Calculated properties

According to HISS, an O dangling bond (backed by one Si) with added H near the interface of SiO2 on Si(111) (model 2) (at a depth of 0.7 Å in amorphous SiO2 from interface 2) (remark: one site in one model; a lower structure may be missing; the same calculation in HSE06 missed its lab check) has an Eb(H) at constant q = 0 (vs. free H atom, Eb > 0 means bound) of 4.90 eV, an E_bind (isolated H atom reference, EF = E_VBM(Si), > 0 if bound) of 4.90 eV, an E_bind (isolated H atom reference, EF = EV + Eg/2 of Si, > 0 if bound) of 4.53 eV and an energy gained on binding a free hydrogen atom when the Fermi level lies at the conduction band minimum of silicon of 3.83 eV.